DFT results

compound & case & theory & remark & result \\
\hline
reaction cod* → cyclo[CCH2CH2CHCHCH2CH2CH]* + H* on Al/Cu-terminated θ-CuAl2(101) & cod: 1,5-cyclooctadiene & harmonic transition-state theory on optB88-vdW//rev-vdW-DF2 & the same calculation in rev-vdW-DF2 missed its lab check on barriers & log₁₀ of the forward rate constant kf (s⁻¹) at 200 °C 1.2; log₁₀ of the forward rate constant kf (s⁻¹) at 300 °C 3.0; log₁₀ of the forward rate constant kf (s⁻¹) at 400 °C 4.3; log10 of the reverse rate constant in s⁻¹ at 300 °C, per site at unit coverages 2.4; log10 of the reactive uptake coefficient per gas-surface collision at T = 300 °C -7.0 \\
Si₂H₆* → SiH₃SiH₂* + H* on acac-precovered Rh(211) (1.7 acac/nm²) & 1.78 nm² cell, acac: acetylacetonate & harmonic transition-state theory on optB88-vdW//rev-vdW-DF2 & the same calculation in rev-vdW-DF2 missed its lab check on clean surfaces' barriers; it may split as it lands; only an estimate, as no saddle converged & log₁₀ of the forward rate constant kf (s⁻¹) at 200 °C -7.5; log₁₀ of the forward rate constant kf (s⁻¹) at 300 °C -4.1; log₁₀ of the forward rate constant kf (s⁻¹) at 400 °C -1.7 \\
reaction HN(CH3)2* → N(CH3)2* + H* on Al-terminated γ-TiAl(110) precovered with 8.8 C per nm² & slab area 1.37 × 10⁻¹⁴ cm² per cell & harmonic transition-state theory on rev-vdW-DF2 & this method missed its lab check on clean surfaces' barriers; the surface itself rearranges; the layer rearranges into a lower form than its reference; the layer has a lower arrangement that the search missed; counts from the reactant's rearranged layer; may include a further rebuilding of the surface; the layer is metastable & log₁₀ of the forward rate constant kf (s⁻¹) at 200 °C 10.4; log₁₀ of the forward rate constant kf (s⁻¹) at 300 °C 10.9; log₁₀ of the forward rate constant kf (s⁻¹) at 400 °C 11.2 \\
reaction Ni(iPr-amd)2* → Ni(iPr-amd)* + iPr-amd* on Al/Ni-terminated NiAl(110) precovered with 3.0 C2H5 per nm² & 1.64 nm² cell, iPr-amd: N,N'-diisopropylacetamidinate & harmonic transition-state theory on optB88-vdW//rev-vdW-DF2 & the same calculation in rev-vdW-DF2 missed its lab check on clean surfaces' barriers; the surface itself rearranges; DFT didn't follow the whole path; may be too fast, as any rise to the separated fragments isn't counted & log₁₀ of the forward rate constant kf (s⁻¹) at 200 °C 9.9; log₁₀ of the forward rate constant kf (s⁻¹) at 300 °C 10.4; log₁₀ of the forward rate constant kf (s⁻¹) at 400 °C 10.8 \\
reaction HfF₂* + H* → HfF* + HF* on the Hf/N-terminated HfN(100) surface & - & harmonic transition-state theory on RPBE//rev-vdW-DF2 & freeing the products takes more than this barrier; the path's real top is probably higher; only an estimate, as no saddle converged; a reactant or product has no intact minimum & common logarithm of the rate constant of the forward reaction in s⁻¹ per site, at 200 °C and unit coverages -19.9; common logarithm of the rate constant of the forward reaction in s⁻¹ per site, at 300 °C and unit coverages -14.2; common logarithm of the rate constant of the forward reaction in s⁻¹ per site, at 400 °C and unit coverages -10.2 \\
reaction Al(C₂H₅)₂Cl* → Al(C₂H₅)Cl* + C₂H₅* on Al/Cu-terminated η2-CuAl(001) (axes b < c < a) & - & harmonic transition-state theory on r2SCAN+rVV10//rev-vdW-DF2 & the same calculation in rev-vdW-DF2 missed its lab check on barriers; no saddle was found on the path & log₁₀ of the forward rate constant kf (s⁻¹) at 200 °C 10.8; log₁₀ of the forward rate constant kf (s⁻¹) at 300 °C 11.4; log₁₀ of the forward rate constant kf (s⁻¹) at 400 °C 11.8; log10 of the reverse rate constant in s⁻¹ at 300 °C, per site at unit coverages 10.9; log10 of the reactive uptake coefficient per gas-surface collision at T = 300 °C 0.0 \\
the reaction Ir(hfac)* → Ir* + hfac* on Ir(100) & hfac: hexafluoroacetylacetonate & harmonic transition-state theory on RPBE//rev-vdW-DF2 & an earlier saddle may be higher; no saddle was found on the path & log₁₀ of the forward rate constant kf (s⁻¹) at 200 °C 6.8; log₁₀ of the forward rate constant kf (s⁻¹) at 300 °C 8.1; log₁₀ of the forward rate constant kf (s⁻¹) at 400 °C 9.1; log10 of the reverse rate constant in s⁻¹ at 300 °C, per site at unit coverages 5.0 \\
NH₃* + Cl* → NH₂* + HCl* on Al-terminated D0₂₃-ZrAl₃(110) & - & harmonic transition-state theory on rev-vdW-DF2 & this method missed its lab check on barriers & common logarithm of the rate constant of the forward reaction in s⁻¹ per site, at 200 °C and unit coverages -2.8; common logarithm of the rate constant of the forward reaction in s⁻¹ per site, at 300 °C and unit coverages -0.2; common logarithm of the rate constant of the forward reaction in s⁻¹ per site, at 400 °C and unit coverages 1.6; log10 of the reverse rate constant in s⁻¹ at 300 °C, per site at unit coverages 7.0 \\
reaction Ni(CH2CHCH2)(Cp)* + H* → Ni(Cp)* + CH3CHCH2* on Ni/Si-terminated NiSi(111) precovered with 2.6 H per nm² & slab area 1.16 × 10⁻¹⁴ cm² per cell & harmonic transition-state theory on RPBE//rev-vdW-DF2 & the layer rearranges into a higher form than its reference, and a lower one may exist; the path may rise further; only an estimate, as no saddle converged; may be too fast, as any rise to the separated fragments isn't counted & common logarithm of the rate constant of the forward reaction in s⁻¹ per site, at 200 °C and unit coverages 5.7; common logarithm of the rate constant of the forward reaction in s⁻¹ per site, at 300 °C and unit coverages 6.9; common logarithm of the rate constant of the forward reaction in s⁻¹ per site, at 400 °C and unit coverages 7.7 \\
SiCl₂* dissociation into SiCl* and Cl* on Si-terminated Mo₃Si(110) with 14.8 preadsorbed N atoms per nm² & slab area 1.35 × 10⁻¹⁴ cm² per cell & harmonic transition-state theory on r2SCAN+rVV10//rev-vdW-DF2 & the same calculation in rev-vdW-DF2 missed its lab check on clean surfaces' barriers; the surface itself rearranges; the layer has a lower arrangement that the search missed; may include a further rebuilding of the surface & log₁₀ of the forward rate constant kf (s⁻¹) at 200 °C 4.3; log₁₀ of the forward rate constant kf (s⁻¹) at 300 °C 5.7; log₁₀ of the forward rate constant kf (s⁻¹) at 400 °C 6.8 \\
Al(CH₃)₂ClF* → Al(CH₃)₂F* + Cl* on Al/Ru-terminated RuAl(110) & - & harmonic transition-state theory on optB88-vdW//rev-vdW-DF2 & the same calculation in rev-vdW-DF2 missed its lab check on barriers; an adsorbate has partly split & log₁₀ of the forward rate constant kf (s⁻¹) at 200 °C 12.1; log₁₀ of the forward rate constant kf (s⁻¹) at 300 °C 12.2; log₁₀ of the forward rate constant kf (s⁻¹) at 400 °C 12.3 \\
reaction Mo(CH2CHCH2)Cp(CO)2* → Mo(cyclo[CCHCHCHCH])(CH2CHCH2)(CO)2* + H* on Mo(110) precovered with 9.1 CO per nm² & slab area 1.75 × 10⁻¹⁴ cm² per cell & harmonic transition-state theory on rev-vdW-DF2 & this method missed its lab check on clean surfaces' barriers; the barrier may be far too high, as the path may not begin at the reactant's lowest pose; may be too fast, as any rise to the separated fragments isn't counted & log₁₀ of the forward rate constant kf (s⁻¹) at 200 °C -9.1; log₁₀ of the forward rate constant kf (s⁻¹) at 300 °C -5.1; log₁₀ of the forward rate constant kf (s⁻¹) at 400 °C -2.2 \\
the reaction SiH3N(CH3)2* → SiH2N(CH3)2* + H* on Si/Ti-terminated Ti5Si3(0001) & - & harmonic transition-state theory on RPBE//rev-vdW-DF2 & the program warned about an electronic state; it probably has a faster way to split & log₁₀ of the forward rate constant kf (s⁻¹) at 200 °C 9.5; log₁₀ of the forward rate constant kf (s⁻¹) at 300 °C 10.2; log₁₀ of the forward rate constant kf (s⁻¹) at 400 °C 10.6; log10 of the reverse rate constant in s⁻¹ at 300 °C, per site at unit coverages 0.2; log10 of the reactive uptake coefficient per gas-surface collision at T = 300 °C 0.0 \\
reaction Hf(CH3O)(MeCp)(CH3)* → Hf(CH3O)(CH3)* + (MeCp)* on Si-terminated HfSi(210) (axes b < c < a) & - & harmonic transition-state theory on rev-vdW-DF2 & this method missed its lab check on barriers; the barrier may be too low, as DFT didn't follow the whole path; a much lower path may exist & log₁₀ of the forward rate constant kf (s⁻¹) at 200 °C -6.0; log₁₀ of the forward rate constant kf (s⁻¹) at 300 °C -2.6; log₁₀ of the forward rate constant kf (s⁻¹) at 400 °C -0.2; log10 of the reverse rate constant in s⁻¹ at 300 °C, per site at unit coverages 5.6 \\
reaction Ru(C6H6)(chd)* → Ru(cyclo[CH2CHCHCHCHCH])(C6H6)* + H* on Ru(10-15) precovered with 5.9 CO per nm² & 1.69 nm² cell, chd: 1,3-cyclohexadiene & harmonic transition-state theory on optB88-vdW//rev-vdW-DF2 & the same calculation in rev-vdW-DF2 missed its lab check on clean surfaces' barriers; an adsorbate's ring lies on the surface, and has nearly left its metal; may be too fast, as any rise to the separated fragments isn't counted & log₁₀ of the forward rate constant kf (s⁻¹) at 200 °C 7.2; log₁₀ of the forward rate constant kf (s⁻¹) at 300 °C 8.1; log₁₀ of the forward rate constant kf (s⁻¹) at 400 °C 8.8 \\
H₂* dissociation to 2 H* on TaSi₂(101̄2) (Si-terminated, 9.2 Cl/nm² precoverage) & slab area 1.53 × 10⁻¹⁴ cm² per cell & harmonic transition-state theory on optB88-vdW//rev-vdW-DF2 & the same calculation in rev-vdW-DF2 missed its lab check on clean surfaces' barriers; the surface itself rearranges; the layer rearranges into a lower form than its reference; the layer has a lower arrangement that the search missed; counts from the reactant's rearranged layer; the top may be too high, as its layer is in a higher form than the reactant's; may include a further rebuilding of the surface; the layer is metastable; getting through the layer probably has a higher barrier & log₁₀ of the forward rate constant kf (s⁻¹) at 200 °C 3.6; log₁₀ of the forward rate constant kf (s⁻¹) at 300 °C 4.6; log₁₀ of the forward rate constant kf (s⁻¹) at 400 °C 5.3 \\